DFT results

diffusion of fluorine atoms along the Σ9 coincidence-site-lattice symmetric tilt boundary (114)[1-10] in fcc rhodium; GGA-PBEsol (remark: the same calculation in r2SCAN missed its lab check); diffusion barrier of the F_RhV_Rh pair along [1-10] 1.69 eV; diffusion barrier of the F_RhV_Rh pair along [22-1] 2.06 eV; energy barrier for interstitial fluorine migration parallel to [1-10] 0.65 eV; energy barrier for interstitial fluorine migration parallel to [22-1] 1.98 eV